First-principles data

Calculations on Ti on the Ga site in zinc-blende gallium arsenide (charge -1, spin 1, about Td symmetry, nucleus: Ti with 4 As at 2.54 Å, part of the defect and with the most spin) with PBEsol on HSE06 geometries (remark: transition-metal guests' couplings missed their lab check; much of the isotropic part may be the PAW potential's error; the orbital term is left out, and may be large) yield an isotropic ⁴⁷Ti hyperfine coupling a of 13.2 MHz.
Calculations on a complex of F on the O site and Ti on the Mg site in B1 magnesium oxide (charge +1, spin 1, about C4v symmetry, nucleus: Ti with 5 O at 2.13 to 2.16 Å and 1 F at 2.24 Å, part of the defect and with the most spin) with PBEsol on HSE06 geometries (remark: transition-metal guests' couplings missed their lab check; much of the isotropic part may be the PAW potential's error; the orbital term is left out, and may be large) yield an isotropic ⁴⁷Ti hyperfine coupling a of 31.8 MHz.